DFT results

At the DFT-PBEsol level, HfGe (hafnium germanide) [Cmcm, #63] shows a magnetic moment per atom of 0.0 μB/atom. At the DFT-PBEsol level, MgAuGa intermetallic [P-62m, #189] shows a magnetic moment per atom of 0.0 μB/atom. According to r2SCAN+rVV10, Na2Be3Al2F14 (sodium beryllium aluminum fluoride) [P-1, #2] has a magnetic moment per atom of 0.0 μB/atom. According to DFT-r2SCAN, Ni3PbN [Pm-3m] has a magnetic moment per atom of 0.0 μB/atom. According to DFT-r2SCAN, TmTl9 intermetallic [P4/mmm, #123] (remark: 4f moments left out; the magnetic order is undecided) has a magnetic moment per atom of 0.0 μB/atom. At the DFT-r2SCAN level, Sc3MgO (scandium magnesium oxide) [Pm-3m, #221] shows a magnetic moment per atom of 0.0 μB/atom. According to DFT-r2SCAN, SrLaScO4 (strontium lanthanum scandium oxide) [Cmcm, #63] has a magnetic moment per atom of 0.0 μB/atom. At the DFT-r2SCAN level, copper(I) chloride [I41/amd, #141] shows a magnetic moment per atom of 0.0 μB/atom. At the DFT-r2SCAN level, Ti5OsSb (titanium osmium antimonide) [R3m, #160] (remark: the magnetic order is undecided) shows a magnetic moment per atom of 0.0 μB/atom. At the DFT-r2SCAN level, magnesium antimonate [P-31m, #162] shows a magnetic moment per atom of 0.0 μB/atom. According to r2SCAN+rVV10, NaSrP [P4/nmm] has a magnetic moment per atom of 0.0 μB/atom. According to DFT-r2SCAN, LaMg2In [Fm-3m] has a magnetic moment per atom of 0.0 μB/atom.